DFT results

1. CsCl-type AlRu, (110) surface, 16.8 Å slab: r²SCAN surface energy 2.5 J/m^2